According to r2SCAN+SOC, rhombohedral Zr₆CSn (space group R-3) has a DOS within ~0.2 eV of E_F of 0.840 states/eV per atom.

At the evGW0@r2SCAN level, Ag2CdGeS2Se2 (space group Fmm2) shows a calculated band gap of 1.09 eV.